Calculated properties

With PBE, we obtain for Se replacing N (Se_N) (site 8 of 8) in ordered Ge0.5Si2.5N4 (Pm) (1/16 substitution) a calculated largest eigenvalue gap in the neighborhood of the Fermi level of 0.984 eV and a calculated occupied-unoccupied gap of 0.268 eV. With r2SCAN, we obtain for a (100) film of TiGa3 intermetallic (ca. 8 Å thick, outermost gallium exchanged for germanium) an electronic DOS in a window of about ±0.2 eV centered on the Fermi energy of 0.443 states/eV per atom.